| crystal | symmetry | system | method | remark | result |
|---|---|---|---|---|---|
| β-Si3N4(0001) with 6.0 NH2 and 6.0 NH per nm² | - | reaction N-H* + Ta(OEt)5 → N-Ta(OEt)4* + EtOH (first ligand exchange), 1.50 nm² cell | r2SCAN+rVV10 | - | H-O distance at the transition state (a bond that the reaction forms) 1.14 Å; Ta-N distance at the transition state (a bond that the reaction forms) 2.17 Å; N-H distance at the transition state (a bond that the reaction breaks) 1.39 Å; Ta-O distance at the transition state (a bond that the reaction breaks) 2.24 Å; lower bound on the transition state's imaginary frequency 778 cm-1 |
| a-InZnO (In:Zn = 2:1) | - | O atom (bonded to 3 In and 1 Zn; 2.99 Å from the defect) at two interstitial H from a split H2 (charge 0; as one H on metal and a hydroxyl; the metals nearest to either H are Zn at 1.6 Å, Zn at 2.4 Å, In at 2.5 Å, Zn at 2.6 Å and In at 2.7 Å) | r²SCAN | such values missed their lab check; a learned potential made the glass; the sign means little, as η is near 1 | quadrupole coupling C_Q of ¹⁷O -1.53 MHz; field-gradient asymmetry η 0.92 |
| 2×1 reconstruction of the clean Si(001) surface | - | reaction GeH3Cl(g) → GeH3* + Cl* (dissociative adsorption; the two halves go to facing atoms of two dimer rows) at whichever two nearby dimer atoms give the lowest path (bare Si and bare Si), surface cell area 2.36 nm² | transition-state theory on rev-vdW-DF2//r2SCAN+rVV10 | r2SCAN+rVV10 missed its lab check on barriers; a state with two lone dangling bonds may have a lower, spin-polarized form; the saddle may be that of another motion | log10 of the rate constant of crossing the barrier in s⁻¹ (from the adsorbed state, 1000 °C) 11.5 |
| decomposition of CH₃C(O)CHCCH₂* to CH₃C(O)CHCCH* and H* on the Sc/Si-terminated (010) surface of ScSi indexed with c < a < b | - | - | r2SCAN+rVV10//rev-vdW-DF2 | not checked against measurements | reaction energy (each species adsorbed separately) -0.02 eV |
| aqueous cleavage of the Si-Ge bond of SiH-Ge at a corner of a ten-atom cage cut from silicon and capped with H, as on a (111) face, with Si elsewhere (a cluster model of SiGe) by HF | - | associative pathway, 3 additional explicit waters, etchant concentration 1 mol/L | r2SCAN-D4/SMD//B3LYP-D4 | this method missed its lab check; no saddle was found, so a constrained structure stands in for it | Gibbs energy of the second transition state relative to the separated reactants (Si-Ge breaks, 25 °C) 113.4 kJ/mol |
| interface-adjacent As vacancy in the Al₂O₃/In₀.₅Ga₀.₅As(001) heterostructure with a cation-terminated In₀.₅Ga₀.₅As surface | - | IF 1, upper cation-terminated (001) In₀.₅Ga₀.₅As face against Al₂O₃, depth 4.9 Å in In₀.₅Ga₀.₅As, NN: 2 Ga, 2 In | TASK | one site in one model; one charge is only metastable; includes a wider rearrangement of the stack; the same calculation in HSE06 missed its lab check | transition level above valence band of In0.5Ga0.5As (-1/-2) 1.02 eV |
| F at the Σ5 (310)[001] symmetric tilt grain boundary in fcc Au | - | one solute atom per 0.54 nm² | PBEsol | only its sign in r2SCAN was checked against measurements | Rice-Wang change in the work of separation per solute atom (negative if embrittling) (solute left where the cleavage finds it) -0.34 eV |
| hafnium dioxide (HfO₂) | Pca2₁ | complex of substitutional Sr on the Hf site and substitutional Ta on the Hf site, charge state 0, total spin 1/2, approximate point group C1 | DD-PBE0 on HSE06 geometries | this charge is never the stable one; the electron may be partly the host's own | net spin on all the Hf atoms -0.02 electrons; net spin on all the O atoms 1.00 electrons; net spin on all the Sr atoms 0.02 electrons; net spin on all the Ta atoms 0.00 electrons |
| amorphous HfSiO4 | - | reaction Hf-O + CH3OH → Hf-OCH3 + H-O of one molecule with one Hf-O bond, at one 2.19 Å bond picked as typical, with the attacked Hf bonded to 7 O, and the leaving O to 1 Si and 2 Hf at angles of 87° and 136° to the bond | PBE0-D3(BJ) on r2SCAN+rVV10 geometries | a learned potential made the glass; the attacked bond doesn't fully break | calculated gap of the cell at Γ (at the transition state) 6.81 eV; calculated gap of the cell at Γ (in the product) 6.59 eV |
| rhombohedral lanthanum aluminum oxide | - | substitutional Cr on the Al site, energetically preferred configuration in each charge state | HSE06 | rough, as the host's stress is far from linear; the supercell may bias an open shell's anisotropy; not checked against measurements | slope of the formation energy with tensile biaxial strain in the (001) plane (charge 0) -97 meV/%; slope of the formation energy with tensile strain under uniaxial stress along [100] (charge 0) -21 meV/% |
| uncovered (110) face of tungsten | - | C atom (bonded to O and Co, and to 3 W of the surface; one of 2 alike) of intact adsorbed CoCp(CO)2, coverage = 0.88/nm2 | r2SCAN ΔSCF on r2SCAN+rVV10 geometries | its lab check passed, but had no case like this; at best metastable, as a reacted form is lower | core-level C 1s binding energy (from the Fermi level, calibrated to one measured line) 284.55 eV |
| a-InGaZnO₄ terminated by OH at an areal density of 6.9 nm⁻² | - | band of the O-H stretch of weakly hydrogen-bonded OH bonded to Ga (one mode per cell) at the reacting site before the step O-H* + O-SiH2(NHtBu)* → (O)2SiH2* + tBuNH2 (earlier: SiH2(NHtBu)2 binds at O-H and loses NHtBu as tBuNH2), 1.2 nm² supercell | rev-vdW-DF2 | one small patch, and a learned potential made the glass | mean length of the stretching bonds 0.972 Å |